{"formula": "Ga₂O₃ in the amorphous phase", "case": "Ga atom (bonded to 5 O; 2.54 Å from the defect) at interstitial H (charge -1; as a hydroxyl; nearest metals Ga at 2.4 Å, Ga at 2.4 Å, Ga at 2.5 Å, Ga at 2.8 Å and Ga at 3.2 Å)", "xc": "r²SCAN", "remark": "not checked against measurements; a learned potential made the glass; metals trap two of the electrons, and in HSE06 such forms are almost never as stable as charge +1; includes a lasting rearrangement of the glass; without the cell's charged background, about 0.2 eV higher per unit of positive charge; with the core hole its sign may differ", "initial-state ΔBE(Ga 1s) vs. the Ga mean in the defect-free film [eV]": 0.46, "defect-induced initial-state shift in the Ga 1s binding energy of the same atom [eV]": 0.11}